| Compound | Symmetry | System | Method | Remark | Result |
|---|---|---|---|---|---|
| HfF4 (-111) | - | ligand transfer F* + SiCl2(CH3)2 → Cl* + SiFCl(CH3)2, which hands Cl to a top Hf atom (originally bonded to 6 F), 1.78 nm^2 surface supercell | HSE06-D3(BJ)//r2SCAN+rVV10 | not checked against measurements | adsorption energy before reaction (negative if bound) -0.59 eV; reaction energy (from the separated reactants to the separated products) -0.26 eV; reaction energy (from the separated reactants to the adsorbed products, before desorption) -0.49 eV; desorption energy of the gaseous product 0.23 eV |
| OH-terminated amorphous HfO2 (6.7 OH nm⁻²) | - | surface O atom (bonded to 2 H and Hf; donating an H bond to Cl, donating an H bond to O; 2.8 Å below the adsorbate-free surface's top heavy atom) beside reacted WCl6 (split into Cl5W (on Hf and O) and Cl (on Hf)), coverage 0.84 × 10¹⁴ cm⁻² | r2SCAN ΔSCF on r2SCAN+rVV10 geometries | its lab check passed, but had no case like this; one small patch, and a learned potential made the glass; other products may be lower | core-level O 1s binding energy (from the vacuum level of the adsorbate-free surface, calibrated to one measured line) 537.61 eV; core-level O 1s binding-energy shift (relative to the substrate's own line) 3.26 eV; initial-state part of the O 1s shift (relative to the substrate's own line) 1.71 eV; final-state (screening) part of the O 1s shift (relative to the substrate's own line) 1.55 eV |
| gaseous MoBr2(CO)4 | - | name: dibromotetracarbonylmolybdenum | G0W0@ωB97X-D3(BJ)//ωB97X-D3(BJ) | not checked against measurements | binding energy of occupied level 13 (counted from the highest, with levels of like energy grouped) 17.1 eV; binding energy of occupied level 14 (counted from the highest, with levels of like energy grouped) 19.8 eV; binding energy of occupied level 15 (counted from the highest, with levels of like energy grouped) 20.1 eV; binding energy of occupied level 16 (counted from the highest, with levels of like energy grouped) 23.2 eV; binding energy of occupied level 17 (counted from the highest, with levels of like energy grouped) 36.0 eV |
| reaction RhCp(CO)2* + H* → Rh(CO)2* + CpH* on Rh(211) precovered with 11.2 H per nm² | - | cell cross-section 1.78 nm^2 | RPBE//rev-vdW-DF2 | an adsorbate's ring lies on the surface, and has nearly left its metal; the barrier may be too low, as DFT didn't follow the whole path; DFT didn't follow the whole path | activation barrier from the separately adsorbed reactants 0.76 eV |
| indium zinc oxide (amorphous, 2 In per 1 Zn) | - | In atom (with a share of the trapped electrons; neighbours O at 2.16, 2.16, 2.29 and 2.34 Å; nearest metal In at 3.08 Å; 2.77 Å from the defect) at interstitial H (charge -1; as a hydroxyl; nearest metals Zn at 2.3 Å, In at 2.5 Å, In at 2.7 Å, In at 2.8 Å and In at 2.9 Å) | HSE06 ΔSCF on r2SCAN geometries | not checked against measurements; a learned potential made the glass; it may ionize in a larger cell; metals trap two of the electrons, and in HSE06 such forms are almost never as stable as charge +1; without the cell's charged background, about 0.2 eV higher per unit of positive charge | core-level In 3d binding-energy shift (relative to its element's mean in the defect-free film) -0.22 eV |
| the aqueous equilibrium [Sn(SO4)(H2O)3] + SO4²⁻ ⇌ [Sn(SO4)2]²⁻ + 3 H2O | - | ligand, in any protonation state: sulfate | r2SCAN-D4/SMD//B3LYP-D4 with no outer waters | the same calculation in ωB97M-V/SMD missed its lab check; the method's mean absolute error on like measurements is 10.1 log units | log10 of the binding constant at 25 °C 9.4 |
| gas-phase oxygen transfer Pt(acac)2 + N2O → PtO(acac)2 + N2 | - | acac: acetylacetonate | transition-state theory with Eckart tunneling on ωB97M-V//ωB97X-D3(BJ) | this method missed its lab check on rates; a far lower saddle may exist | log10 of the reaction probability per collision (100 °C, high-pressure limit) -29.7; log10 of the reaction probability per collision (200 °C, high-pressure limit) -24.1; log10 of the reaction probability per collision (300 °C, high-pressure limit) -20.4; log10 of the reaction probability per collision (400 °C, high-pressure limit) -17.8 |
| anatase TiO2(001) surface hydroxylated with 4.7 singly coordinated (terminal) OH per nm² | - | reaction O-Ti(NMe2)3* + O3 → O-Ti(NMe2)2(NMeCH2-OOOH)* (oxidant's insertion; following O-H* + Ti(NMe2)4 → O-Ti(NMe2)3* + HNMe2; the grafted Ti is bonded to one O of the surface), periodic surface cell, 1.28 nm² | rev-vdW-DF2//r2SCAN+rVV10 | not checked against measurements; its electronic state is in doubt; one determinant describes ozone poorly; the starting surface has a lower form | transition-state energy (relative to the separated reactants) -0.61 eV; reverse barrier 1.50 eV |
| polar o-ZrO2 co-doped with cation-site Y (6.25%) and anion-site Cl (3.12%) | - | fully relaxed, one Zr30Y2O62Cl2 SQS, uniform switching through the tetragonal P4_2/nmc structure | r2SCAN+rVV10 | - | volume per cation site (at the transition state) 34.93 Å³; computed band gap (at the transition state) 4.1 eV |
| OH-terminated amorphous Ta2O5 (4.7 OH nm⁻²) | - | C atom (in C6H17HfN2O; bonded to 2 H, N and C; one of 2 alike) of the adsorbed product of the step O-Hf(NEtMe)3* + H2O → O-Hf(NEtMe)2(OH)* + HNEtMe (earlier: Hf(NEtMe)4 binds at O-H and loses NEtMe as HNEtMe), coverage 0.79 × 10¹⁴ cm⁻² | r2SCAN on r2SCAN+rVV10 geometries | one small patch, and a learned potential made the glass; the surface is metastable, as it has a lower form; the product may have lower forms | Bader charge of C (ground state) 0.46 e; Bader charge of C (with the core hole, counting its charge) -0.73 e; adsorbate's gain of Bader electrons with the core hole (which overstates the charge transfer) 0.10 |
| trinickel aluminide | Pm-3m | bound N–vacancy pair, with the vacancy on the Ni site, | r2SCAN+rVV10 on rescaled r2SCAN geometries | not checked against measurements; run without spin, though r2SCAN would give the crystal moments | log10 of the vacancies per host atom needed to trap half of the N (100 °C) -7.2; log10 of the vacancies per host atom needed to trap half of the N (400 °C) -4.4; log10 of the vacancies per host atom needed to trap half of the N (800 °C) -3.1 |
| In-Ga-Zn oxide (amorphous, 10:1:1 metal atomic ratio) | - | O atom (bonded to 3 In; 3.13 Å from the defect) at interstitial H (charge -1; as a hydroxyl; nearest metals Ga at 2.5 Å, In at 2.7 Å, In at 2.9 Å, In at 2.9 Å and In at 2.9 Å) | HSE06 on r2SCAN geometries | such values missed their lab check; a learned potential made the glass; metals trap two of the electrons, and in HSE06 such forms are almost never as stable as charge +1 | quadrupole coupling C_Q of ¹⁷O 5.09 MHz |
| clean adatom-covered Ge(111)-(2×2) surface | - | reaction SbCl3(g) → SbCl2* + Cl* (dissociative adsorption; SbCl2 goes to the Ge rest atom and Cl to the Ge adatom) at an adatom and the nearest rest atom (bare Ge and bare Ge), periodic surface cell, 1.66 nm² | RPBE//r2SCAN+rVV10 | not checked against measurements | adsorption energy before reaction (negative if bound) 0.04 eV; reaction energy (from the separated reactants to the product) -0.65 eV |
| In-Ga-Zn oxide (amorphous, 3:2:1 metal atomic ratio) | - | Zn atom (bonded to 5 O; 3.52 Å from the defect) at an O vacancy holding two H (charge +2; as one H on metal and a hydroxyl; the missing O was bonded to 2 In, 1 Ga and 1 Zn; nearest metals Zn at 1.8 Å, Ga at 1.9 Å, In at 2.8 Å, In at 2.8 Å and In at 3.2 Å) | LAK on r2SCAN geometries | such values missed their lab check; a learned potential made the glass; the sign means little, as η is near 1 | quadrupole coupling C_Q of ⁶⁷Zn -11.2 MHz |
| cubic yttria | - | Ca–F defect pair (Ca_Y–F_O), charge +1, spin 1/2, on the Y site with 6 O at a mean 2.28 Å, about C1 symmetry, nucleus: O with 3 Y at 2.31 to 2.55 Å and 1 Ca at 2.48 Å, with the most spin | HSE06 | - | principal ¹⁷O hyperfine value (smallest in size) 78.9 MHz; principal ¹⁷O hyperfine value (middle in size) 80.2 MHz; principal ¹⁷O hyperfine value (largest in size) -268 MHz; core-polarization part of the isotropic ¹⁷O hyperfine coupling 98.8 MHz |
| HZO | Pc | vacancy–vacancy defect pair (V_O–V_O), on the O site with 2 Hf + 2 Zr neighbours at a mean 2.19 Å and the O site with 2 Hf + 2 Zr neighbours at a mean 2.19 Å, net spin 1 μB at charge -1 and 0 μB at charge -2, metastable configuration at charge -2 | DD-r2SCAN | one charge is never the lowest (negative U); the host also self-traps holes; such values missed their lab check | emission width at 0 K (hole capture at charge -2) 0.43 eV |
| In-Ga-Zn oxide (amorphous, 2:1:2 metal atomic ratio) | - | In atom (bonded to 6 O; 3.77 Å from the defect) at an O vacancy (charge 0; the missing O was bonded to 2 Ga and 1 Zn; nearest metals Ga at 1.3 Å, Zn at 1.9 Å, Ga at 2.7 Å, Zn at 2.8 Å and In at 3.4 Å) | HSE06 on r2SCAN geometries | such values missed their lab check, which had only other elements; a learned potential made the glass; includes a lasting rearrangement of the glass | quadrupole coupling C_Q of ¹¹⁵In -99 MHz |
| the reaction Al(CH3)(Cp)* → Al(CH3)* + (Cp)* on Al-terminated Ni2Al3(10-11) | - | - | optB88-vdW//rev-vdW-DF2 | this method puts whole depositions too far uphill | reaction energy (each species adsorbed separately) -0.99 eV |
| NH2/NH-terminated amorphous Si3N4 after structural rearrangement | - | one impact of a neutral 35 eV Ar atom, incidence along the normal, b = 0.60 Å to H at height 0.7 Å above the top and b = 0.66 Å to N at the top, aimed 0.1 Å from the highest Si atom, slab at 0 K, depths referenced to the host's highest atom, positive below, negative above | r2SCAN molecular dynamics | the total energy wasn't well conserved; one trajectory, not a mean; a learned potential made the glass | gain in potential energy (at 1 fs) -0.01 eV; gain in potential energy (at 6 fs) 0.08 eV; gain in potential energy (at 11 fs) 1.05 eV; gain in potential energy (at 16.1 fs) 5.09 eV; gain in potential energy (at 21.2 fs) 10.07 eV; gain in potential energy (at 22.6 fs) 10.34 eV |
| Hf2Si2O5N2 glass | - | reaction Si-O + HCl → Si-Cl + H-O of one molecule with one Si-O bond, at a representative 1.62 Å Si–O bond, with the attacked Si coordinated by 4 O, and the leaving O by 1 Si and 2 Hf at 125° and 126° to that bond | r2SCAN+rVV10 | this method missed its lab check on reaction energies; a learned potential made the glass; other bonds change too; the search is unsure in glasses with a metal; the molecule falls apart with no barrier; the attacked bond doesn't fully break | reaction energy (from the free gas and the empty glass, negative if favourable) 2.56 eV |
| indium gallium oxide (amorphous, 1 In per 1 Ga) | - | O atom (bonded to 2 In and 1 Ga; to 1 In and 2 Ga without the defect; 2.51 Å from the defect) at an O vacancy with one H 3.0 Å away (charge +1; as H on metal; the missing O was bonded to 2 In and 2 Ga; the metals nearest to the vacant site are In at 2.2 Å, Ga at 2.4 Å, Ga at 2.4 Å, In at 2.8 Å and Ga at 3.4 Å) | r²SCAN | not checked against measurements; a learned potential made the glass; without the cell's charged background, about 0.2 eV higher per unit of positive charge; with the core hole its sign may differ | initial-state O 1s binding-energy shift (relative to its element's mean in the defect-free film) 0.21 eV; initial-state O 1s binding-energy shift (relative to the same atom without the defect) -0.19 eV |
| gaseous GeMe(NH2)3 | - | name: triamino(methyl)germane | G0W0@ωB97X-D3(BJ)//ωB97X-D3(BJ) | not checked against measurements | binding energy of occupied level 12 (counted from the highest, with levels of like energy grouped) 22.5 eV; binding energy of occupied level 13 (counted from the highest, with levels of like energy grouped) 26.0 eV; binding energy of occupied level 14 (counted from the highest, with levels of like energy grouped) 26.8 eV |
| isolated Hf atom adsorbed at the B-type ledge of Ti(0001) (triangular microfacet geometry) | - | - | transition-state theory on r2SCAN+rVV10 with PBEsol's prefactor | this method missed its lab check on barriers; the adatom is metastable, as it's lower once it enters or rearranges the surface | rate per path of descending the step by a hop (25 °C) 2.4e-13 s⁻¹; rate per path of descending the step by a hop (100 °C) 2.2e-08 s⁻¹; rate per path of descending the step by a hop (250 °C) 0.0099 s⁻¹; rate per path of descending the step by a hop (400 °C) 13 s⁻¹ |
| aqueous cleavage of the Si-Si bond of Si(OH)-Si at a corner of a ten-atom cage cut from silicon and capped with H, as on a (111) face (a cluster model of silicon) by HF with H3O⁺ | - | associative mechanism, 3 additional explicit waters, preformed etchant complex at 1 mol/L | PBE0-D3(BJ)/SMD//B3LYP-D4 | this method missed its lab check; a lower path may exist | Gibbs energy barrier at 25 °C (largest rise from the reactants or any minimum reached first) 115.8 kJ/mol; log10 of the Eyring rate per bond in s⁻¹ (25 °C, 1 mol/L of preassociated etchant) -7.5 |